{"formula": "Zn2SSe", "sg": "I212121", "xc": "Stillinger-Weber (force field)", "energy relative to the P-4m2 order with 33% unlike pairs [meV/atom]": 0.715}
{"formula": "Ga2PSb", "sg": "P-4m2", "case": "P-4m2 order with 50% unlike pairs", "xc": "r2SCAN meta-GGA", "energy relative to the P-4m2 order with 33% unlike pairs [meV/atom]": 4.335}